compound	space group	case	method	remark	result
tetragonal TiAuGa2	P4/mmm	in the unit cell of TiAuAl2	r2SCAN+rVV10	-	density of states within about 0.2 eV of the Fermi energy 0.447 states/eV per atom; ⟨vF⟩ 5.291 10⁵ m/s
LaIr	R-3m	-	r²SCAN	doubtful: the average over energy may be far from the value at the Fermi level itself, and can even change the other way	density of states within about 0.2 eV of the Fermi energy 0.749 states/eV per atom
hexagonal YRh	P63/mmc	-	optB88-vdW	-	density of states within about 0.2 eV of the Fermi energy 0.438 states/eV per atom; ⟨vF⟩ 4.523 10⁵ m/s
orthorhombic Pt2Pd2Mg	Immm	-	GGA-PBEsol	-	density of states within about 0.2 eV of the Fermi energy 1.004 states/eV per atom; polycrystalline shear modulus in the Voigt-Reuss-Hill approximation 70.54 GPa; aggregate Young's modulus Y (VRH) 188.4 GPa; isotropic Poisson ratio (VRH) 0.336; polycrystalline longitudinal sound velocity 4.525 km/s; polycrystalline transverse sound velocity 2.249 km/s
HfAu2In	Fm-3m	-	r²SCAN	-	density of states within about 0.2 eV of the Fermi energy 0.298 states/eV per atom; unscreened plasma energy averaged over polarisation directions 5.718 eV; direction-averaged ρλ 14.24 10⁻¹⁶ Ω m²
trigonal SrMgCu2Cd2	P-3m1	-	r²SCAN	-	density of states within about 0.2 eV of the Fermi energy 0.423 states/eV per atom
orthorhombic V3MoSi2	Cmmm	in the unit cell of Ti3MoSi2	mBEEF	-	density of states within about 0.2 eV of the Fermi energy 0.920 states/eV per atom
SrMg5	P6/mmm	-	rev-vdW-DF2	-	density of states within about 0.2 eV of the Fermi energy 0.446 states/eV per atom
hexagonal Ni2Al3	P63/mmc	-	rMS-RPBEl	-	density of states within about 0.2 eV of the Fermi energy 0.457 states/eV per atom
tetragonal Rh2Al3	I4/mmm	-	HISS	-	density of states within about 0.2 eV of the Fermi energy 0.449 states/eV per atom
tetragonal ZrAl2Ga	P4/mmm	-	DFT-LDA	-	density of states within about 0.2 eV of the Fermi energy 0.456 states/eV per atom; ⟨vF⟩ 7.211 10⁵ m/s
YbNi4Cd	F-43m	-2% biaxial strain in the (111) plane	GGA-PBEsol	-	density of states within about 0.2 eV of the Fermi energy 2.710 states/eV per atom; energy difference ΔE with respect to the unstrained lattice 10.04 meV atom⁻¹; mean in-plane stress (negative in compression) -6.169 GPa
cubic ZrZnCu4	F-43m	-	GGA-PBEsol	-	density of states within about 0.2 eV of the Fermi energy 0.273 states/eV per atom; polycrystalline shear modulus in the Voigt-Reuss-Hill approximation 66.22 GPa; aggregate Young's modulus Y (VRH) 173.4 GPa; C11 215.7 GPa; C12 119.9 GPa; C44 82.26 GPa
cubic V3PdN	Pm-3m	-	HSE	-	density of states within about 0.2 eV of the Fermi energy 0.632 states/eV per atom; polycrystalline shear modulus in the Voigt-Reuss-Hill approximation 44.32 GPa; aggregate Young's modulus Y (VRH) 125.8 GPa; C11 287.1 GPa; C12 246.1 GPa; C44 73.86 GPa
tetragonal In2B2AsSb3	P-4m2	-	r²SCAN	-	density of states within about 0.2 eV of the Fermi energy 0.055 states/eV per atom
tetragonal Sc2TeSe3	P-4m2	-	r²SCAN	-	density of states within about 0.2 eV of the Fermi energy 0.217 states/eV per atom